DFT results

Y2PdAu3Ga4 [#115] by LDA (remark: doubtful: it includes the strain energy of another functional's geometry) -> formation energy per atom -0.70 eV atom⁻¹